{"formula": "Y3Au2Al7", "sg": "R-3m", "case": "Li substituting for Au, 16.7% Li", "xc": "r2SCAN meta-GGA", "DOS near EF (about ±0.4 eV) [states/eV per atom]": 0.341}
{"formula": "Rh14CuAl", "sg": "P4/mmm", "case": "neutral Rh vacancy (site 1 of 5), 32-atom cell", "xc": "DFT (PBEsol)", "DOS near EF (about ±0.4 eV) [states/eV per atom]": 1.273}
{"formula": "1T-hafnium(IV) telluride", "sg": "P-3m1", "case": "substitutional Zr impurity at the Hf site (Zr_{Hf}), 1 of 9 replaced", "xc": "r2SCAN+D3(BJ)", "DOS near EF (about ±0.4 eV) [states/eV per atom]": 0.203}
{"formula": "tetragonal ZrPd2", "sg": "I4/mmm", "xc": "MS0", "DOS near EF (about ±0.4 eV) [states/eV per atom]": 0.539}
{"formula": "Ta3GeN", "sg": "Cmcm", "xc": "mBEEF", "DOS near EF (about ±0.4 eV) [states/eV per atom]": 0.420}
{"formula": "Au2Ag7", "sg": "P-31m", "xc": "MS-B86bl", "DOS near EF (about ±0.4 eV) [states/eV per atom]": 0.249}
{"formula": "Mn2Co3Si", "sg": "Cmmm", "xc": "r2SCAN meta-GGA", "DOS near EF (about ±0.4 eV) [states/eV per atom]": 0.573, "spin polarization around the Fermi energy [%]": 46.15, "maximum spin magnetic moment on a single atom [μ_B]": 3.364}
{"formula": "tetragonal Mo3Pt2Cu3", "sg": "P-4m2", "xc": "HSE06 hybrid DFT", "DOS near EF (about ±0.4 eV) [states/eV per atom]": 0.424}
{"formula": "Co11Pd3", "sg": "P3m1", "case": "Ni substituting for Pd (site 3 of 3), 16.7% Ni", "xc": "v2-sregTM", "DOS near EF (about ±0.4 eV) [states/eV per atom]": 0.842, "spin polarization around the Fermi energy [%]": -62.22, "total magnetic moment per cell [μ_B]": 39.09, "maximum spin magnetic moment on a single atom [μ_B]": 1.799}
{"formula": "anti-CdI2-type ditantalum carbide", "case": "substitutional Ga impurity at the Ta site (Ga_{Ta}), 1 of 18 replaced", "xc": "optPBE-vdW", "DOS near EF (about ±0.4 eV) [states/eV per atom]": 0.312}
{"formula": "La6RhTe2", "sg": "P31m", "case": "Hf substituting for La (14-fold site), 1 in 18", "xc": "r2SCAN meta-GGA", "DOS near EF (about ±0.4 eV) [states/eV per atom]": 1.007}
{"formula": "rhombohedral La8Ir3PdAu4", "sg": "R-3m", "case": "neutral Ir monovacancy (V_{Ir}), calculated in a cell of 32 atoms", "xc": "DFT (PBEsol)", "DOS near EF (about ±0.4 eV) [states/eV per atom]": 0.634}
{"formula": "tetragonal Co3Pt4Ni", "sg": "I4/mmm", "xc": "r2SCAN+rVV10", "DOS near EF (about ±0.4 eV) [states/eV per atom]": 0.813, "spin polarization around the Fermi energy [%]": -61.20, "maximum spin magnetic moment on a single atom [μ_B]": 2.190}
{"formula": "Ta5CN4", "sg": "P-6m2", "case": "W substituting for Ta (site 3 of 3), 20% W", "xc": "r2SCAN meta-GGA", "DOS near EF (about ±0.4 eV) [states/eV per atom]": 0.221}
{"formula": "VNbO4", "sg": "P2/c", "case": "N substituting for O (next to 2 Nb and 1 V), 1 in 16", "xc": "DFT (PBEsol)", "DOS near EF (about ±0.4 eV) [states/eV per atom]": 0.465, "spin polarization around the Fermi energy [%]": 92.04, "total magnetic moment per cell [μ_B]": 7, "maximum spin magnetic moment on a single atom [μ_B]": 1.385}
{"formula": "rhombohedral PtNi2Si3", "sg": "R3m", "xc": "rev-vdW-DF2", "DOS near EF (about ±0.4 eV) [states/eV per atom]": 0.412}